DFT results

1. Al2Ni (I4/mmm): r²SCAN formation energy per atom -0.48 eV per atom
2. AuRb2I4 (Pbam): r²SCAN formation energy per atom -1.01 eV per atom
3. Hf2Y2O5Se2 (I4/mmm): r²SCAN formation energy per atom -3.32 eV per atom
4. Sr3Mo2O9 (C2/c): HSE formation energy per atom -2.55 eV per atom